Calculated properties

PBEsol predicts that AgAsGe (space group No. 131) has a bulk modulus B0 of 68 GPa.
MACE-MPA-0 (machine-learned potential) predicts that AlGaIn2O6 (space group No. 44) has a bulk modulus B0 of 96 GPa.
MACE-MPA-0+D3(BJ) (machine-learned potential) gives AlGaInSb3 (space group No. 156) a bulk modulus B0 of 52 GPa.
PET-OMat-S (machine-learned potential) predicts that CCr3N2 (space group No. 71) has a bulk modulus B0 of 175 GPa.
GFN1-xTB (tight binding) predicts that zincblende GeSn has a bulk modulus B0 of 65 GPa.
PET-OMAD-S (machine-learned potential) gives In3La3TlGa2 (space group P-6) a bulk modulus B0 of 57 GPa.
EAM (force field) predicts that FeNi6Pt (space group No. 25) has a bulk modulus B0 of 179 GPa.
In the lab, unstrained PbSe (cubic, Fm-3m) shows a bulk modulus of 54 GPa (from elastic constants). PET-MAD-S 1.6 (machine-learned potential) gives PbSe (space group No. 225) (lattice fixed to that of PbS) a bulk modulus B0 of 73 GPa.